DFT results

| compound | symmetry | system | functional | remark | result |
|---|---|---|---|---|---|
| gas-phase ligand exchange between RhCl(PF3)2 and SiH2I2 to form RhI(PF3)2 and SiH2ClI | - | - | ωB97X-D3(BJ) | - | distance between the Rh and Cl atoms of the reacting bond in the first reactant 2.26 Å; BO_Mayer(Rh–Cl) of the reacting bond in reactant 1 0.86; Hirshfeld charge q_Rh in reactant 1 0.13 e; r(Si-I) for the reacting bond of reactant 2 2.41 Å; Si–I Mayer bond order in the second reactant (reacting bond) 1.18; Hirshfeld atomic charge q(Si) in the second reactant 0.24 e |
| alpha-Al2O3 | R-3c | C on Al's site next to Ga on Al's site, charge +2, spin 1/2, about C1 symmetry, nucleus: O with 4 Al at 1.88 to 2.04 Å, 2.43 Å from the atom with the most spin | HSE | - | net p-electron spin within the atom's projector augmented-wave sphere 0.146 electrons |
| the gas-phase protolysis Al(CH3CH(CH3)O)(CH3)2 + CH3C(O)OH → Al(CH3CH(CH3)O)(CH3C(O)O)(CH3) + CH4 | - | - | PBE0-D3(BJ)//ωB97X-D3(BJ) | - | 298 K reaction enthalpy -206.4 kJ/mol |
| Ir(acac)(CO)2 adsorbed on Zn-precovered Ir(111) (15.5 Zn/nm²) | - | 1.61 nm² cell, acac: acetylacetonate | r2SCAN+rVV10//rev-vdW-DF2 | the same calculation in rev-vdW-DF2 missed its lab check on clean surfaces; it binds differently on the clean surface | coverage-induced change in adsorption energy from the clean surface (positive if weaker) 2.42 eV |
| RuAl(110)/Pca2_1-Hf0.5Zr0.5O2(001)/RuAl(110) heterostructure under short-circuit boundary conditions | - | 8 cation planes thick, ordered alloy, CsCl-type RuAl strained to fit the film, abrupt single-domain model, polarization counted from cubic fluorite, with 1 O added for each outermost cation at its top interface, polarized toward the top interface, at the interface that the polarization points away from | r2SCAN+rVV10 | not checked against measurements | interlayer spacing between the last cation layer of the film and the first electrode layer 2.72 Å; buckling of the interfacial electrode plane 0.28 Å; area-normalized Bader charge of the adjacent half-electrode 3.46 e/nm²; Bader atomic charge averaged over the film's outermost O atoms -1.39 e; furthest extent of the film's oxygen beyond its last cation layer towards the electrode 1.57 Å |
| monoclinic ZrO2 | P21/c | Sr on Zr's site, charge -1, spin 1/2, about C1 symmetry, nucleus: Zr with 7 O at 2.05 to 2.25 Å, 3.14 Å from the atom with the most spin | PBEsol on HSE06 geometries | this charge is never the stable one; the isotropic part is numerically unsure by about 3 MHz; the isotropic part lacks core polarization | isotropic ⁹¹Zr HFCC 4.08 MHz |
| bare Mo(110) | - | band of the in-plane vibration of H bonded to three Mo (mixed with the up-and-down vibration of H bonded to three Mo; the lower in wavenumber of 2 such; one mode per cell) at the reacting site before the step Et* + H* → C2H6 (earlier: C2H6 dissociates at a bond to H), 1.1 nm² cell | GGA-PBEsol | not checked against measurements | surface-normal component of the infrared intensity per cell 0.7 km/mol |
| non-crystalline As2Se3 | - | reaction As-Se + HF → As-F + H-Se of one molecule with one As-Se bond, one scissile bond of 2.49 Å selected for a low-lying transition state, with 3 Se around the target As and 2 As around the leaving Se, whose other bond is at 90° to it | r2SCAN+rVV10 | a learned potential made the glass | calculated Γ-point band gap of the cell before the molecule is introduced 1.53 eV; calculated band gap Eg of the simulation cell (Γ point, pre-reactive complex) 1.49 eV; calculated zone-centre energy gap of the cell at the reaction's saddle point 1.41 eV; calculated band gap Eg of the simulation cell (Γ point, product) 1.50 eV |
| amorphous oxide of Ga and Zn in the atomic ratio 1:1 | - | nearest metal to an H on metal at an O vacancy holding one H (charge +1) | HSE06 ΔSCF on r2SCAN geometries | not checked against measurements; a learned potential made the glass; some sites include a lasting rearrangement of the glass | 1σ width of the Zn 2p core-level shift (CLS) distribution for the 10 sites where that species is Zn 0.24 eV |
| Mg substituting for Cu at the Σ5 (310)[001] symmetric tilt grain boundary in fcc Cu | - | one Mg atom per 0.20 nm² of boundary, pulled along its normal at 0 K with the lateral lattice held, 40-site bicrystal 3.6 Å across at its narrowest with boundaries 12 Å apart, strain counted from the clean bicrystal's length, tension positive | RPBE | not fully relaxed | tensile stress at 21% strain 8.7 GPa; tensile stress at 24% strain 8.3 GPa; tensile stress at 27% strain 8.6 GPa |
| an O vacancy near the interface of ZrO2/SiO2 on Si(001) | - | 0.8 Å into the amorphous SiO2 from interface 3, the second interface of SiO2 with ZrO2, at a site bonded to 1 Si + 2 Zr | TASK | one site in one model; shallow levels aren't counted; a nearby site is lower; a lower state of another sort isn't counted | stable charge state at the Si VBM 2 e; thermodynamically stable charge state for EF at the Si CBM 0.00 e |
| the aqueous cleavage of the Si-N bond of Si(NHSiH3)F2-NHSiH3 (a cluster model of silicon nitride) by HF2⁻ with NH4⁺ | - | 3 further explicit waters, etchant at 1 mol/L, its parts already together, associative path | ωB97M-V/SMD//B3LYP-D4 | this method missed its lab check; the change with temperature is unreliable; ωB97M-V's Si-N barriers are far below those from measured etch rates | Gibbs energy of activation at 80 °C taken as the largest increase from the reactants or any preceding minimum 44.6 kJ/mol; log10 of the reaction rate per bond in 1/s from the Eyring equation at 80 °C with the preassociated etchant complex at 1 M 6.3 |
| Pca2_1 HfO2 (101) slab in vacuum (8 cation layers) | - | polar axis [001], 36 Å² surface cell with 1 × (N substituted for O on the P+ surface, H⁺ adsorbed on the P− surface) | HSE06 on r2SCAN+rVV10 geometries | not checked against measurements; the bare film is only metastable | energy change relative to the clean slab per surface charge pair added, with NH3 uptake and H2O release (negative if favourable) -0.048 eV |
| α-cristobalite SiO2(101) with a single-silanol density of 4.9 nm⁻² | - | band of the antisymmetric deformation of CH3 bonded to N (2 modes per cell) at the reacting site after the step O-HfCl3* + MeNH2 → O-HfCl2(NHMe)* + HCl (earlier: HfCl4 binds at O-H and loses Cl as HCl), cell area 1.6 nm² | r2SCAN+rVV10 | not checked against measurements; the product may have lower forms | surface-normal component of the infrared intensity per cell 6.9 km/mol |
| amorphous oxide of Ga and Zn in the atomic ratio 1:2 | - | Zn atom (bonded to 3 O at 1.86 to 1.93 Å), melt-quench model no. 5, without defects | r2SCAN with semicore states | such values missed their lab check; a learned potential made the glass | ⁶⁷Zn quadrupole coupling C_Q (eQV_zz/h) 58.4 MHz |
| the product complex of the gas-phase ligand exchange ScCp3 + AlCl3 → ScCp2Cl + AlCpCl2 | - | singlet | ωB97X-D3(BJ) | - | Sc-C bond length (bond that breaks during the reaction) 4.85 Å; Sc-C Mayer bond order (bond broken by the reaction) 0.00; Al-Cl bond length (bond that breaks during the reaction) 2.29 Å; Al-Cl Mayer bond order (bond broken by the reaction) 0.63; distance between the Sc and Cl atoms that become bonded in the reaction 2.57 Å; Mayer bond order (MBO) of the Sc–Cl bond created during the reaction 0.56 |
| (001)-oriented polar orthorhombic Hf0.5Zr0.5O2 (space group Pca2_1) between short-circuited (110)-oriented tungsten electrodes | - | 8 cation planes thick, ordered alloy, bcc W strained to fit the film, abrupt single-domain model, polarization counted from cubic fluorite, with 1/2 O added and 1/2 H added for each outermost cation at its top interface, polarized toward the top interface | RPBE on r2SCAN+rVV10 geometries | not checked against measurements | top-contact Schottky barrier for electrons minus that of the stoichiometric contact -0.32 eV |
| wurtzite GaN | P63mc | Cd on Ga's site next to Sn on Ga's site, charge +1, spin 1/2, about Cs symmetry, nucleus: Ga with 4 N at 1.94 to 1.95 Å, 4.35 Å from the atom with the most spin, mean of 2 alike | HSE | the isotropic part lacks core polarization | gallium-69 contact hyperfine constant -13.0 MHz; b(⁶⁹Ga) (axial hf term, A∥ = a + 2b) 0.85 MHz |
| reaction Al(hfac)Cl* → AlCl* + hfac* on Al/Cu-terminated θ-CuAl2(101) | - | hfac: hexafluoroacetylacetonate | harmonic transition-state theory on rev-vdW-DF2 | this method missed its lab check on barriers; the saddle has no imaginary mode on a rigid slab | log10 kf(200 °C) in s⁻¹ -1.7; log10 kf(300 °C) in s⁻¹ 1.0; log10 kf(400 °C) in s⁻¹ 2.8 |
| SnSSe (S/Sn/Se, bottom to top) atop monolayer SnS2, AbC AcB stacking | - | stacking written from the bottom layer up, anion sites capitalized, lattice mismatch fully accommodated by strain | DFT-LDA | not checked against measurements | valence band edge referenced to the upper vacuum level -6.009 eV; E_CBM w.r.t. the vacuum above the top surface -5.345 eV |
| rutile (TiO2) | - | substitutional gold on the titanium site, net moment 1 μB in the 0 state and 0 μB in the -1 state, metastable atomic configuration in the 0 and -1 states | r2SCAN + one-dimensional multiphonon theory with HSE06 coupling | one charge is never the lowest (negative U); depends on the cell's size; a lower state was found; such values missed their lab check badly, and real capture can be far faster | direct multiphonon electron capture cross-section at 300 K, charge state 0 3.8e-17 cm² |
| SiH3 adsorbed on Cl-precovered (9.5 nm⁻²) Si-terminated NiSi2(111) | - | surface cell area 1.15 nm² | RPBE//rev-vdW-DF2 | the same calculation in rev-vdW-DF2 missed its lab check on clean surfaces; the surface itself rearranges; the layer rearranges into a higher form than its reference, and a lower one may exist | formation energy referenced to gas-phase SiH4 and H2 1.46 eV; coverage-induced change in adsorption energy from the clean surface (positive if weaker) 1.75 eV |
| adsorbate-free Si0.5Ge0.5(001)-2×1 | - | band of the antisymmetric deformation of SiH3 bonded to Si (2 modes per cell) at the reacting site after the step Si2H6(g) → Si2H5* + H* (at the two atoms of one dimer (bare Si and bare Si)), cell area 2.5 nm² | r2SCAN+rVV10 | not checked against measurements; the product may have lower forms | surface-normal component of the infrared intensity per cell 55 km/mol |
| a single Zn adatom at a close-packed step of Ag(100) | - | - | r2SCAN+rVV10 | - | minimum Ag distance at the step's foot 2.60 Å; q_Bader at the step foot 0.21 e; Hirshfeld local magnetic moment magnitude at the bottom of the step 0.00 Bohr magnetons |